DFT results

DFT-r2SCAN gives a neutral Sn-on-Ga antisite (4-fold site) in La2Cu4Ga3Sn (P-4m2) (30-atom cell) a density of states within about 0.4 eV of the Fermi energy of 0.496 states/eV per atom.

DFT-r2SCAN gives a titanium dopant on a vanadium site (Ti_V) in cubic VRh₃ (Pm-3m) (12.5% Ti) a density of states within about 0.4 eV of the Fermi energy of 0.668 states/eV per atom.

N12 gives trigonal Mg₃HfCo₈ (P3m1) a density of states within about 0.4 eV of the Fermi energy of 1.223 states/eV per atom, an electron spin polarization in an energy window around EF of -39.52 % and a highest spin moment of any atom of 1.134 μB.

MS-PBEl predicts that a neutral zirconium vacancy defect (VZr) in hexagonal ScHf₃Zr₂ (P-62m) (48-atom cell) has a density of states within about 0.4 eV of the Fermi energy of 0.926 states/eV per atom.

DFT-HSE06 gives a germanium dopant on an indium site (GeIn) (site 2 of 3) in tetragonal Ag₂In₅ (I4/mmm) (1 in 25) a density of states within about 0.4 eV of the Fermi energy of 0.343 states/eV per atom.

BEEF-vdW gives neutral interstitial strontium (Srᵢ) in tetragonal Sr₂SnGe₂ (P4/mbm) (30-atom cell) (remark: doubtful: the cell's symmetry or starting geometry may have kept it from a lower structure) a density of states within about 0.4 eV of the Fermi energy of 0.394 states/eV per atom.

rev-vdW-DF2 gives a neutral tungsten vacancy defect (VW) (site 2 of 8) in trigonal ordered Ta₀.₇₅Nb₀.₂₅W₂ (P3m1) (36-atom cell) a density of states within about 0.4 eV of the Fermi energy of 0.618 states/eV per atom.

DFT-PBEsol gives an yttrium dopant on a calcium site (YCa) in tetragonal Ca₂ScRh₇P₃ (I-4m2) (1 in 4) a density of states within about 0.4 eV of the Fermi energy of 0.612 states/eV per atom.

vdW-DF-cx gives cubic AlTe (Fm-3m) a density of states within about 0.4 eV of the Fermi energy of 0.425 states/eV per atom.

rVV10 gives a gallium dopant on a tin site (GaSn) in trigonal TaSn₂S₄Se₂ (P-3m1) (1 in 8) a density of states within about 0.4 eV of the Fermi energy of 0.371 states/eV per atom.

HISS+SOC gives tetragonal Sr₂RhAuN (P4/mmm) a density of states within about 0.4 eV of the Fermi energy of 0.329 states/eV per atom.

rMS-RPBEl gives a neutral carbon vacancy defect (VC) (next to 1 Nb, 4 Ta and 1 Ti) in tetragonal TiTa₂NbC₄ (P4/mmm) (32-atom cell) a density of states within about 0.4 eV of the Fermi energy of 0.327 states/eV per atom.

DFT-PBEsol predicts that a neutral germanium vacancy defect (VGe) (next to 2 Ge, 5 Pt and 1 W) in orthorhombic WPt₂Ge₃ (Pmc2₁) (24-atom cell) has a density of states within about 0.4 eV of the Fermi energy of 0.355 states/eV per atom.

DFT-r2SCAN predicts that a neutral copper vacancy defect (VCu) (site 1 of 2) in hexagonal AuCu₆In (P-6m2) (24-atom cell) has a density of states within about 0.4 eV of the Fermi energy of 0.279 states/eV per atom.

DFT-HSE06 gives a gold dopant on a platinum site (AuPt) (next to 8 Pt and 4 Zn) in tetragonal Pt₅Pd₂Zn (I4/mmm) (1 in 25) a density of states within about 0.4 eV of the Fermi energy of 0.692 states/eV per atom.

r²SCAN+SOC gives a neutral tungsten-on-tantalum antisite (WTa) in tetragonal TaW₂Mo₄ (I4mm) (35-atom cell) a density of states within about 0.4 eV of the Fermi energy of 0.447 states/eV per atom.

DFT-PBEsol predicts that an aluminum dopant on a germanium site (AlGe) (site 2 of 2) in orthorhombic La₅Ge₂Te (Fmmm) (1 in 8) has a density of states within about 0.4 eV of the Fermi energy of 1.151 states/eV per atom.

r²SCAN+D3(BJ) gives a molybdenum dopant on a hafnium site (MoHf) (site 1 of 3) in monoclinic Hf₅C₄N (C2/m) (1 in 15) a density of states within about 0.4 eV of the Fermi energy of 0.183 states/eV per atom.

AM05 predicts that a barium dopant on a strontium site (BaSr) in orthorhombic SrAuAg (Pnma) (1 in 8) has a density of states within about 0.4 eV of the Fermi energy of 0.348 states/eV per atom.

DFT-r2SCAN gives a gallium dopant on a germanium site (GaGe) (site 4 of 6) in monoclinic Ge₃C₄ (Cm) (1 in 18) a density of states within about 0.4 eV of the Fermi energy of 0.163 states/eV per atom.

MS-B86bl gives hexagonal Ca₃WN₃ (P6₃/m) a density of states within about 0.4 eV of the Fermi energy of 0.366 states/eV per atom.

HSE03 gives monoclinic Zr₂PdGe₂ (C2/m) a density of states within about 0.4 eV of the Fermi energy of 0.403 states/eV per atom.

HISS predicts that a neutral germanium vacancy defect (VGe) in orthorhombic TaCuGe (Pnma) (24-atom cell) has a density of states within about 0.4 eV of the Fermi energy of 0.249 states/eV per atom.

DFT-PBEsol predicts that Ta2PtAl3 (R-3m) has a density of states within about 0.4 eV of the Fermi energy of 0.477 states/eV per atom.